Simulation summary

optB86b-vdW run on parallel bilayer BN on the sliding pathway with initial state Ab Bc and final state Ab Ca, biaxial strain of +4%, stacking sequence read from the bottom up, capital letters denote anions (remark: not checked against measurements) finished: maximum lateral force per unit area during interlayer sliding = 297 MPa